Calculated properties

PBEsol run on tetragonal (P42/nmc) HfO2 with Sc on 12.5% of the cation sites and compensating vacancies on 3.12% of the O sites, clamped to the polar phase's (001) plane at 0% biaxial strain, in its own lowest orientation, one quasi-random Hf28Sc4O62 cell (remark: the same calculation in r2SCAN+rVV10 missed its lab check; the tetragonal cell is distorted, and is tetragonal only on average) finished: mean static permittivity (at fixed strain) = 31.9, static permittivity normal to the film (at fixed strain, with its fourfold axis in the film's plane) = 33.9, lowest principal static permittivity (at fixed strain) = 20.5, middle principal static permittivity (at fixed strain) = 34.1, highest principal static permittivity (at fixed strain) = 41.2
r2SCAN+rVV10//rev-vdW-DF2 run on SiH2Cl on Si-terminated tetragonal MoSi2(112) with 1.8 C6H6 nm⁻² preadsorbed, 1.65 nm² of surface per periodic cell (remark: the same calculation in rev-vdW-DF2 missed its lab check on clean surfaces) finished: formation energy (against SiH4(g), HCl(g) and H2(g)) = -1.57 eV
DD-PBE0 on HSE06 geometries run on rutile tin dioxide, pair made of a substitutional N impurity at the O site and a substitutional Zn impurity at the Sn site, charge -2, spin 1/2, about C2v symmetry, nucleus: O with 3 Sn at 2.02 to 2.10 Å, 2.7 Å from the atom with the most spin finished: isotropic ¹⁷O hyperfine coupling a = 8.29 MHz, axial ¹⁷O hyperfine coupling b (A∥ = a + 2b) = -1.18 MHz, quadrupole coupling eQVzz/h of ¹⁷O = 6.05 MHz, net spin on the atom (in its Voronoi cell) = -0.001 electrons
rev-vdW-DF2 run on H-terminated Si(110) (apart from the reaction site), band of the Si-Si stretch of SiH2 bonded to two Si (mixed with the Si-Si stretch of SiH3 bonded to Si; one mode per cell) at the reacting site before the step Si2H5* → SiH* + SiH4(g) (at two bonded surface atoms (Si-Si2H5 and Si-H)), cell covering 1.3 square nanometres (remark: not checked against measurements; less sure, as it couples to atoms that were held) finished: infrared intensity (per cell, field normal to the surface) = 0.0 km/mol
PBEsol on HSE06 geometries run on β-Ga2O3 (C2/m), Mo on Ga's site, charge 0, spin 3/2, on the Ga site with 6 O at a mean 2.00 Å, about Cs symmetry, nucleus: Ga with 6 O at 1.93 to 2.08 Å, 3.09 Å from the atom with the most spin, mean of 2 alike finished: quadrupole coupling eQVzz/h of ⁶⁹Ga = -6.34 MHz, net spin on the atom (in its Voronoi cell) = 0.013 electrons
LAK on r2SCAN geometries run on amorphous In-Ga-Zn oxide (In:Ga:Zn = 1:2:1), Ga atom (bonded to 5 O; 3.64 Å from the defect) at an O vacancy (charge 0; the missing O was bonded to 1 In and 2 Ga; nearest metals Ga at 1.6 Å, In at 1.9 Å, Ga at 2.4 Å, Zn at 2.8 Å and In at 3.6 Å) (remark: such values missed their lab check; a learned potential made the glass; the sign means little, as η is near 1) finished: quadrupole coupling C_Q of ⁷¹Ga = 9.6 MHz
LAK on r2SCAN geometries run on amorphous multicomponent oxide with In, Ga and Zn cations in a mole ratio of 2:1:3, O atom (bonded to 3 In at 2.04 to 2.18 Å), pristine, quenched model 3 (remark: such values missed their lab check; a learned potential made the glass) finished: quadrupole coupling C_Q of ¹⁷O = 4.61 MHz
rev-vdW-DF2 run on SiH3CH3 adsorbate on Si-terminated NbSi2(10-12) bearing 16.9 Nb atoms nm⁻², 1.53 nm² of surface per periodic cell (remark: an adsorbed state may be short-lived; it may split as it lands; the layer has a lower arrangement that the search missed; the layer is metastable) finished: net Bader charge on the adsorbate = -0.89 e, work function change on adsorption = -0.09 eV, highest harmonic wavenumber of the adsorbate = 3032 cm-1
PBEsol on rescaled r2SCAN geometries run on TiSi2 (Fddd), free-standing 2.03 nm diameter [100] nanowire, with a the shortest axis and c the longest, 111 atoms per repeat, as Ti37Si74 (remark: this method missed its lab check on elements' work functions) finished: work function = 4.19 eV
r2SCAN ΔSCF on r2SCAN+rVV10 geometries run on α-cristobalite SiO2(101) with 4.9 single silanols per nm², N atom (in C6H17HfN2S; bonded to 2 C and Hf; one of 2 alike) of the adsorbed product of the step O-Hf(NEtMe)3* + H2S → O-Hf(NEtMe)2(SH)* + HNEtMe (earlier: Hf(NEtMe)4 binds at O-H and loses NEtMe as HNEtMe), coverage 0.61 per nm² (remark: not checked against measurements; the product may have lower forms) finished: core-level N 1s binding-energy shift (relative to N bonded to 2 C and Hf in gaseous Hf(NEtMe)4) = 0.01 eV, initial-state part of the N 1s shift (relative to N bonded to 2 C and Hf in gaseous Hf(NEtMe)4) = 0.57 eV, final-state (screening) part of the N 1s shift (relative to N bonded to 2 C and Hf in gaseous Hf(NEtMe)4) = -0.56 eV
r2SCAN+rVV10 run on wurtzite GaN with 33.3% Lu on the cation sublattice, Ga32Lu16N48 SQS (one configuration), (0001) film strained biaxially by +2%, homogeneous +P to -P or reverse switching through the layered hexagonal structure finished: volume per cation site (at the transition state) = 24.57 Å³, c/a ratio (at the transition state) = 1.412, computed band gap (at the transition state) = 1.67 eV
PBEsol on r2SCAN geometries run on interstitial W impurity in hydrogenated silicon nitride dielectric (amorphous SiN:H, [H] = 20 at.%), q = +2 e, Fermi level in mid-gap, arithmetic mean over the global-minimum sites of the cells (remark: not checked against measurements; the glass is a bond-switching model; the glass settled further in some cells; this method may prefer other sites) finished: solution energy (against bulk W) = 4.13 eV, solution energy (against a free W atom) = -5.02 eV
HSE06 on r2SCAN geometries run on a-GaZnO (Ga:Zn = 1:1), Zn atom (bonded to 4 O; 3.68 Å from the defect) at an O vacancy (charge 0; the missing O was bonded to 3 Ga; nearest metals Ga at 1.6 Å, Ga at 1.7 Å, Ga at 2.4 Å, Zn at 3.0 Å and Zn at 3.4 Å) (remark: such values missed their lab check; a learned potential made the glass; the sign means little, as η is near 1) finished: quadrupole coupling C_Q of ⁶⁷Zn = 28.8 MHz
r2SCAN-D4//ωB97X-D3(BJ) run on precursor complex in the gas-phase ligand metathesis of ReCl5 with Zn(C2H5)2 giving Re(C2H5)Cl4 and Zn(C2H5)Cl, multiplicity = 3 (remark: not checked against measurements; strong spin-orbit coupling is left out) finished: enthalpy at 298 K relative to the separated reactants = -25.0 kJ/mol
r2SCAN run on Al3Ru2 (I4/mmm), V impurity, chemical potentials bounded by the elemental phases or spontaneous vacancy formation, competing compounds not considered (remark: this method missed its lab check; this route is in doubt) finished: equilibrium activation energy of diffusion by Ru vacancies, from its most stable site (Ru-rich) = 7.92 eV, equilibrium activation energy of diffusion by Ru vacancies, from its most stable site (Al-rich) = 3.70 eV
r2SCAN run on a-InZnO (In:Zn = 5:1), O atom (bonded to 3 In and 1 Zn; 3.01 Å from the defect) at an O vacancy (charge +2; the missing O was bonded to 2 In and 1 Zn; nearest metals Zn at 2.3 Å, In at 2.5 Å, In at 2.9 Å, Zn at 3.2 Å and In at 3.2 Å) (remark: such values missed their lab check; a learned potential made the glass) finished: quadrupole coupling C_Q of ¹⁷O = 1.57 MHz, field-gradient asymmetry η = 0.70
LC-ωPBE-D3(BJ)/SMD//B3LYP-D4 run on aqueous-phase oxidation of Zn(OH)(H2O)2-SeH (a model cluster for ZnSe) with Br2 at the Zn-Se bond, 3 more waters included explicitly, 1 mol dm⁻³ etchant, oxidation proceeds stepwise (remark: this method missed its lab check; includes the metal's uptake of water; the metal may hold too few waters) finished: Gibbs energy of the reactant complex relative to the separated reactants (25 °C) = 4.6 kJ/mol, Gibbs energy of the first transition state relative to the separated reactants (Se-Br forms, 25 °C) = 8.4 kJ/mol, Gibbs energy of the intermediate relative to the separated reactants (with the bond whole and no new group other than water on the metal, 25 °C) = -44.5 kJ/mol, Gibbs energy of the product complex relative to the separated reactants (25 °C) = -122.5 kJ/mol
r2SCAN+rVV10 run on single Ta atom on unsupported pristine monolayer hexagonal BN at 4% equibiaxial tensile strain (remark: not checked against measurements; assumes that the spin changes freely) finished: barrier to pass through the sheet from where it lands = 2.94 eV
r2SCAN run on amorphous multicomponent oxide with In, Ga and Zn cations in a mole ratio of 1:4:1, O atom (neighbours Ga at 1.80 Å (which has 4 O), Ga at 2.00 Å (5 O), In at 2.15 Å (6 O); 3.67 Å from the defect) at an O vacancy holding one H (charge -1; as H on metal; the missing O was bonded to 1 In, 2 Ga and 1 Zn; nearest metals Ga at 1.7 Å, Zn at 2.1 Å, In at 2.3 Å, Ga at 2.6 Å and Ga at 3.4 Å) (remark: such values missed their lab check; a learned potential made the glass; metals trap two of the electrons, and in HSE06 such forms are almost never as stable as charge +1; includes a lasting rearrangement of the glass; the sign means little, as η is near 1) finished: quadrupole coupling C_Q of ¹⁷O = -5.11 MHz, field-gradient asymmetry η = 0.93
r2SCAN+rVV10 run on F-covered monoclinic ZrO2(-111), 18.0 F atoms/nm², ligand transfer F* + Si(CH3)3(NMe2) → NMe2* + SiF(CH3)3, which hands NMe2 to a top Zr atom (originally bonded to 5 F and 3 O), simulation cell with a 1.33 nm² cross-section parallel to the surface (remark: the starting site has a lower form; the surface is metastable, as it has a lower form) finished: length of the new N-Zr bond in the product = 1.98 Å
rev-vdW-DF2 run on amorphous InGaZnO4 with 6.9 OH per nm², band of the rock of CH3 bonded to Al (2 modes per cell) at the reacting site before the step O-AlMe(OiPr)* + H2O → O-Al(OH)(OiPr)* + CH4 (earlier: AlMe2(OiPr) monomer binds at O-H and loses Me as CH4), 1.2 nm² cell (remark: such values missed their lab check in r2SCAN+rVV10; one small patch, and a learned potential made the glass) finished: harmonic wavenumber (intensity-weighted mean) = 650 cm-1
LAK with a full core hole on r2SCAN geometries run on amorphous multicomponent oxide with In, Ga and Zn cations in a mole ratio of 3:2:1, O atom (neighbours Ga at 1.81 Å (which has 4 O), In at 2.10 Å (5 O), In at 2.18 Å (5 O), In at 2.61 Å (6 O)), defect-free quenched configuration #1, spectral broadening 1 eV, measured ZnO peak used as the energy calibration standard (remark: not checked against measurements; a learned potential made the glass) finished: peak cross-section of the O K-edge absorption (1st of 4 peaks) = 1.21 Mb, peak cross-section of the O K-edge absorption (2nd of 4 peaks) = 0.72 Mb, peak cross-section of the O K-edge absorption (3rd of 4 peaks) = 0.56 Mb, peak cross-section of the O K-edge absorption (4th of 4 peaks) = 0.48 Mb
binary-encounter-Bethe (BEB) theory on G0W0 levels//ωB97X-D3(BJ) run on gaseous PbOCl2, name: dichlorooxolead (remark: this method missed its lab check; too low, as an outer core shell is left out) finished: peak total electron-impact ionization cross section = 12.0 Å²
RPBE run on aluminum diffusion along the Σ11 (332)[1-10] symmetric tilt grain boundary in face-centered cubic copper (remark: the same calculation in r2SCAN missed its lab check) finished: energy of the substitutional Al above the most stable state of Al there = 0.00 eV, energy of the pair of substitutional Al and a vacancy on Cu sites above the most stable state of Al there = 0.46 eV, energy of the Al interstitial or interstitialcy above the most stable state of Al there = 0.68 eV